Calculated properties

With PBE, we obtain for a ZrTiC2(110) slab [P4/mmm] (9.1 Å slab) a work function of 3.98 eV. Calculations on the (100) surface of Ti2W3 [C2/m] (19.3 Å film) with PBEsol yield a calculated band-gap energy of 0.00 eV. With PBEsol, we obtain for Sb substituting for Ca (Sb_Ca) in infinite-layer CaCuO2 (site fraction 1/8) a density of states N(E) averaged over approximately E_F ± 0.4 eV of 0.175 states/eV per atom. Calculations on SnHgSeTe [R3m] with PBE+D3(BJ) yield a cell volume per atom of 32.7 Å³ per atom. Calculations on the (001) surface of Hf3Zr2 [C2/m] (21.7 Å film) with PBE yield a work function of 3.67 eV. Calculations on a Cd3SeTe2(010) slab [Imm2] (20.2 Å slab) with LDA yield an ionisation energy of 5.43 eV. With PET-OMat-S+D3(BJ) (machine-learned potential), we obtain for a bronze-phase titanium dioxide(110) slab (7.1 Å slab) a surface energy of 0.82 J/m^2. As measured, TiO2 (rutile, P42/mnm) has a mean surface energy of 2.2 J/m² (calorimetry). Calculations on a Sc2CSe(11-20) slab [R3m] (9.5 Å slab) with PBE0 yield an electron affinity (EA) of 2.27 eV.